DFT results

Crystal  Space group  Case  Functional  Remark  Formation energy [eV]
La3Pd2Ag  R-3c  neutral silver-on-palladium antisite defect, 24 atoms per supercell, pure elements as reference  r2SCAN+D3(BJ)-ATM  -  1.33
Mg8In  I4/mmm  neutral boron at an interstitial site, supercell of 27 atoms, under magnesium-rich conditions  r2SCAN+SOC  doubtful: it includes the strain energy of another functional's geometry  1.00
CdSb2O6  P-31m  neutral Sb vacancy, 27-atom cell, from the pure elements  DFT-r2SCAN  doubtful: it includes the strain energy of another functional's geometry  13.62
CaNi3O4  Pm-3n  neutral vacant calcium site, 32 atoms per supercell, pure elements as reference  r2SCAN+rVV10  -  6.72
Hf6Zr2N  Fm-3m  neutral vacant hafnium site, 36 atoms per supercell, pure elements as reference  rev-vdW-DF2  doubtful: it includes the strain energy of another functional's geometry  2.70
MgFe2Pd9  P4/mmm  neutral Pd vacancy (site 1 of 4), 48-atom cell, from the pure elements  DFT-PBEsol  -  1.55
HfTi3O8  Cm  neutral titanium self-interstitial, 36 atoms per supercell, pure elements as reference  r2SCAN+rVV10  -  -0.22
Pb5SnS5Te  Cm  neutral vacant lead site (site 1 of 5), 36 atoms per supercell, pure elements as reference  DFT-r2SCAN  doubtful: it includes the strain energy of another functional's geometry  1.90